First-principles data

At the RPBE + transition-state theory with r2SCAN vibrations level, hexagonal Al₅W (#182) (no deviation from stoichiometry) (remark: the same calculation in r2SCAN missed its lab check on diffusion in compounds; a lower path may exist) shows a Arrhenius activation energy at 300 °C of the net-transport (not tracer) diffusivity of W (along c) of 4.83 eV, a log10 of the net-transport (not tracer) diffusivity of W in cm²/s at 100 °C (along c) of -64.3, a log10 of the net-transport (not tracer) diffusivity of W in cm²/s at 300 °C (along c) of -41.5 and a log10 of the net-transport (not tracer) diffusivity of W in cm²/s at 400 °C (along c) of -35.2.